DFT results

| crystal | space group | system | functional | formation energy [eV atom⁻¹] |
|---|---|---|---|---|
| BaAg2ZnSi | Imm2 | - | r²SCAN+SOC | -0.18 |
| TiPt₂Se₃S₃ | R-3 | m/n superlattice, m = 2, n = 2 | rev-vdW-DF2 | -0.65 |
| Ti₂Cu₃Ag₃ intermetallic | P2₁/m | m/n superlattice, m = 2, n = 2 | PBEsol | 0.01 |
| TaNbS (tantalum niobium sulfide) | P2₁/m | m/n superlattice, m = 2, n = 2 | HSE06+D3(BJ) | -0.86 |